Compound & Case & Functional & Remark & E_v of the slab's upper half relative to E_vac [eV] & LUMO energy of the top half of the slab with respect to the vacuum level [eV] \\
\hline
HfO2 (amorphous, initially bare) after HBr adsorption to a surface coverage of 0.8 per square nanometer & 1.20 nm^2 surface supercell & HSE06//r2SCAN+rVV10 & one patch of a glass that a learned potential made & -7.51 & -2.42 \\
initially bare β-Si3N4(10-10) surface after substitution of 3 Cl for each of 4.5 N atoms per nm² & 1.32 nm^2 surface supercell & r2SCAN+rVV10 & a rebuilt layer, which a real surface needn't reach & -7.27 & -2.41 \\
otherwise bare anatase TiO2(101) slab carrying 7.8 adsorbed HF per nm² & 1.16 nm^2 surface supercell & HSE06//r2SCAN+rVV10 & a rebuilt layer, which a real surface needn't reach & -8.91 & -5.04 \\
Si(100)-(2×1), with one H on each dimer atom, after replacing 0.8 H per nm² by I & 1.18 nm² cell & r2SCAN+rVV10 & this method missed its lab check on level shifts & -5.41 & -3.97 \\
initially clean GaN(10-10) with 6.1 adsorbed HF molecules per nm² & 0.99 nm^2 surface supercell & r2SCAN+rVV10 & - & -8.17 & -4.51 \\
restructured clean β-Ga2O3(010) after a surface uptake of 2.9 HCl nm⁻² & 1.37 nm^2 surface supercell & r2SCAN+rVV10 & - & -7.85 & -4.25 \\
Si0.5Ge0.5(100)-(2×1), with one H on each dimer atom, after replacing 1.6 H per nm² by F & 1.23 nm² cell & r2SCAN+rVV10 & one random arrangement of the alloy; this method missed its lab check on level shifts & -5.37 & -3.97 \\
amorphous Al2O3 with F (rearranged, 5.4 HF adsorbed per nm²) & 1.11 nm^2 surface supercell & r2SCAN+rVV10 & a rebuilt layer, which a real surface needn't reach; one patch of a glass that a learned potential made & -8.09 & -2.29 \\
AlN(10-10), with one NH2 on each top Al and one H on each top N, after replacing 2.2 NH2 per nm² by F & 0.93 nm² cell & r2SCAN+rVV10 & - & -5.84 & -1.31 \\
rearranged variant of OH/a-InGaZnO4 after 6.9 Cl-for-OH substitutions per nm² & 1.16 nm^2 surface supercell & r2SCAN+rVV10 & a rebuilt layer, which a real surface needn't reach; one patch of a glass that a learned potential made & -7.68 & -5.75 \\
hydroxylated rutile SnO2(110), with 4.7 terminal OH and 4.7 bridging OH per nm², after adsorbing 4.7 HCl per nm² & 1.29 nm^2 surface supercell & r2SCAN+rVV10 & sensitive to the slab's thickness & -7.78 & -5.83 \\
α-quartz SiO2(0001) after exchange of 2.8 O/nm² for F at a F:O ratio of 2:1, starting from the bare siloxane termination & 1.44 nm^2 surface supercell & HSE06//r2SCAN+rVV10 & a rebuilt layer, which a real surface needn't reach & -10.01 & -1.75 \\
(111) surface of cubic bixbyite In2O3, initially clean, following adsorption of 3.4 HBr nm⁻² & 1.78 nm^2 surface supercell & r2SCAN+rVV10 & - & -7.20 & -5.84 \\
a rearranged form of fluorinated wurtzite ZnO(10-10), with F, after adsorbing 4.5 HF per nm² & 1.34 nm² cell & HSE06//r2SCAN+rVV10 & a rebuilt layer, which a real surface needn't reach & -8.12 & -4.74 \\
fluorinated monoclinic ZrO2(001), with 7.5 bridging F per nm², after adsorbing 0.9 HF per nm² & 1.07 nm^2 surface supercell & r2SCAN+rVV10 & - & -8.27 & -3.77 \\